DFT results

r2SCAN predicts that monoclinic ScPt2CuO6 (No. 3) has a ΔH_f of -1.43 eV/atom.

PBEsol gives rhombohedral Fe4Nb2ZrSi (No. 160) a ΔH_f of -0.39 eV/atom.

r2SCAN+U+rVV10 predicts that YNiO(PO4) (P21/c) has a ΔH_f of -2.70 eV/atom.

r2SCAN+rVV10 predicts that trigonal Bi2SnBe (No. 164) has a ΔH_f of 0.15 eV/atom.

r2SCAN predicts that orthorhombic Be2SiO4 (No. 58) has a ΔH_f of -2.85 eV/atom. Measurements on Be2SiO4 (R-3) find a formation enthalpy of -3.1749 eV/atom (298 K).

r2SCAN gives orthorhombic SnCrSrAs2 (No. 57) a ΔH_f of -0.52 eV/atom.

r2SCAN gives YCr (Pm-3m) a ΔH_f of 0.07 eV/atom.

r2SCAN predicts that cubic NbMg (No. 221) has a ΔH_f of 0.55 eV/atom.

r2SCAN+rVV10 gives GaSnO2 (P21/c) a ΔH_f of -1.65 eV/atom.

r2SCAN+rVV10 predicts that ScAs3S6 (P21/c) has a ΔH_f of -0.67 eV/atom.

r2SCAN predicts that hexagonal LaF (No. 194) has a ΔH_f of -2.67 eV/atom.

r2SCAN predicts that Y2Ge3N6 (Fdd2) has a ΔH_f of -0.79 eV/atom.

r2SCAN gives MnFeSiO4 (Pnma) a ΔH_f of -2.20 eV/atom.

r2SCAN predicts that orthorhombic PtBa2SiO6 (No. 19) has a ΔH_f of -2.46 eV/atom.

r2SCAN gives trigonal ZrMgLu3N5 (No. 156) a ΔH_f of -1.84 eV/atom.

r2SCAN gives tetragonal AgTlF4 (No. 88) a ΔH_f of -1.72 eV/atom.